We ran HSE06-D3//r²SCAN+rVV10 on N adatom on H-terminated Ge(111) (one H per top-layer Ge atom) (θ = 0.80 nm⁻²) (remark: not checked against measurements; at best metastable, as a reacted form is lower in r2SCAN+rVV10; a bond of the surface opens) and found that its ΔE_ads (negative means binding) is -2.45 eV and its adsorption energy per half N2 molecule consumed, free N2 as reference is 2.45 eV.
When CH3(ads) on Si-terminated t-WSi2(112) (W precoverage = 18.5 nm⁻²) (simulation cell of 1.24 nm² in the surface plane) is calculated with rev-vdW-DF2 (remark: this method missed its lab check on clean surfaces; the layer is metastable), the binding energy to the surface (negative if bound) is -3.15 eV and the change in E_ads with respect to the pristine surface (positive = less strongly bound) is -0.25 eV.
We ran optB88-vdW//rev-vdW-DF2 on CH3NCH2 adsorbed on Si-terminated Mo3Si(110) precovered with 14.8 Si per nm² (1.35 nm² cell) (remark: the same calculation in rev-vdW-DF2 missed its lab check on clean surfaces; the surface itself rearranges; the layer has a lower arrangement that the search missed) and found that its binding energy to the surface (negative if bound) is -2.21 eV and its change in E_ads with respect to the pristine surface (positive = less strongly bound) is -0.55 eV.
When NH2 adsorbed on Si(100)-(2×1), with one Br on each dimer atom (coverage 0.85 per nm², intact) is calculated with HSE06-D3//r²SCAN+rVV10 (remark: not checked against measurements; at best metastable, as a reacted form is lower in r2SCAN+rVV10; a bond of the surface opens), the ΔE_ads (negative means binding) is -1.54 eV.
We ran rev-vdW-DF2 on a SiH3N(CH3)2 surface species on NiSi(010) with Ni and Si in the outermost layer (axis lengths b < a < c) (remark: this method missed its lab check; some starts fell apart, so it may be short-lived) and found that its binding energy to the surface (negative if bound) is -1.71 eV and its ΔE_f [CH4(g)/NH3(g)/SiH4(g)/H2(g) reference] is -0.09 eV.
We ran RPBE on AsH3 adsorbed on bare Ti-terminated TiN(111) (coverage 1.08 × 10¹⁴ cm⁻², molecular state) (remark: the same calculation in r2SCAN+rVV10 missed its lab check; the slab's magnetism is unchecked; at best metastable, as a reacted form is lower in r2SCAN+rVV10) and found that its ΔE_ads (negative means binding) is -0.53 eV.
When WF6 adsorbate on NH2-modified α-cristobalite SiO2(101) (NH2: 4.9 nm⁻²) (coverage 0.61 × 10¹⁴ cm⁻², molecular state) is calculated with RPBE-D3//r²SCAN+rVV10 (remark: not checked against measurements; the surface is metastable, as it has a lower form), the ΔE_ads (negative means binding) is -0.58 eV.
We ran optB88-vdW//rev-vdW-DF2 on RhCl3 on H-precovered Rh(111) (11.9 H/nm²) (simulation cell of 1.01 nm² in the surface plane) (remark: the same calculation in rev-vdW-DF2 missed its lab check on clean surfaces) and found that its binding energy to the surface (negative if bound) is -3.74 eV.